{"formula": "Rb2U2NpS6", "sg": "No. 12", "xc": "r2SCAN+rVV10", "average volume per atom [Å³/atom]": 30.6}
{"formula": "C13H11BrF3NO4", "sg": "No. 2", "xc": "r2SCAN+rVV10", "electron effective mass [m₀]": 10.00}
{"formula": "Na4PbS4", "sg": "No. 114", "xc": "r2SCAN with spin–orbit coupling", "spin splitting ΔEVB [meV]": 0.00, "spin splitting ΔCB [meV]": 0.00}
{"formula": "TaCrIr2", "sg": "No. 139", "xc": "DFT-r2SCAN", "DOS(EF) (with SOC) [per eV per atom]": 0.66, "E_coh (SOC) [eV/atom]": 6.45}
{"formula": "C6H10MnN8O", "sg": "No. 2", "xc": "r2SCAN+rVV10", "electron effective mass [m₀]": 4.20}
{"formula": "AgRhF5", "sg": "No. 15", "xc": "DFT-r2SCAN", "occupation n_4d per Ag atom": 9.7, "occupied Ag 4d band center relative to the Fermi level [eV]": -1.62, "occupation n_4d per Rh atom": 6.8, "occupied Rh 4d band center relative to the Fermi level [eV]": -3.17, "occupation n_2p per F atom": 5.5, "occupied F 2p band center relative to the Fermi level [eV]": -4.49}
{"formula": "C16H12BrMnN2O3S", "sg": "No. 2", "xc": "r2SCAN+rVV10", "principal EFG component Vzz at the Mn site [×10²¹ V/m²]": 3.81, "EFG asymmetry parameter η at the Mn site": 0.61, "modulus of the manganese nuclear quadrupole coupling e²Qq/h [MHz]": 30.4, "highest-frequency Mn NQR line [MHz]": 8.57, "principal EFG component Vzz at the S site [×10²¹ V/m²]": -23.3, "EFG asymmetry parameter η at the S site": 0.80}
{"formula": "Sm2Co(SO4)2(TeO3)2", "sg": "No. 2", "xc": "DFT-HSE06", "remark": "4f levels left out", "calculated energy gap [eV]": 4.69}